Computed values

DFT-HSE06 predicts that Na3MgHP2O8 (P-1, triclinic) has a calculated largest energy gap near the Fermi level of 6.935 eV and a calculated gap between the highest occupied and lowest unoccupied levels of 6.935 eV.
DFT-PBEsol gives a Sn-on-Bi substitution (SnBi) in Mg4Ag5Bi (P4/mmm, tetragonal) (1 out of 4) (remark: doubtful) a D(E) averaged from about 0.4 eV below to about 0.4 eV above EF of 0.271 states/eV per atom.
DFT-r2SCAN gives Mn3Re3Cd2Ge4 (Cmmm) (remark: doubtful: the cell and its end members may not have kept one structure) a mixing energy relative to Mn3CdGe2 and Re3CdGe2 in the P6/mmm structure of -41.03 meV per atom.
DFT-r2SCAN gives a Li-on-vanadium substitution (Li_V) in Ni3V2O8 (Cmce, orthorhombic) (1 out of 4) a net spin magnetic moment per cell of 10 Bohr magnetons and a largest atomic spin magnetic moment of 1.630 Bohr magnetons.
MACE-MPA-0 (machine-learned potential) gives a Hf-on-In substitution (HfIn) (site 2 of 2) in In2Al2BAs5 (R3m, rhombohedral) (1 out of 8) a substitution energy of -0.07 eV.
DFT-PBEsol predicts that a Sn-on-Al substitution (SnAl) (site 1 of 3) in MgLa2Zn3Al4 (C222, orthorhombic) (1 out of 12) has a D(E) averaged from about 0.4 eV below to about 0.4 eV above EF of 0.334 states/eV per atom.
vdW-DF3-opt1 predicts that Ca3Ag2F8(100) (P2/m, monoclinic) (13.3-Å-thick slab) has a calculated band gap Eg of 1.95 eV.
DFT-HSE06 gives the (110) surface of Heusler ScPd2Al (Fm-3m) (8.9 Å film) (remark: doubtful: it includes the strain energy of another functional's geometry) a surface energy per unit area of 1.32 J/m².
TM gives Ti4Ta3NbTe4 (I4mm, tetragonal) (remark: doubtful: it includes the strain energy of another functional's geometry) an E_form of -0.51 eV/atom.
r2SCAN+D3(BJ)-ATM predicts that Re substituting for Al in WAlO4 (C2/m) (1 in 8) has a largest atomic spin magnetic moment of 1.572 Bohr magnetons.
DFT-PBEsol predicts that Ag3GaAl2(010) (Pmmn, orthorhombic) (17.5-Å-thick slab) has a surface energy per unit area of 1.09 J/m².
DFT-PBEsol gives the neutral H interstitial (H_i) in Sr2NiAuN (P4/mmm, tetragonal) (30-atom supercell) a D(E) averaged from about 0.4 eV below to about 0.4 eV above EF of 0.482 states/eV per atom.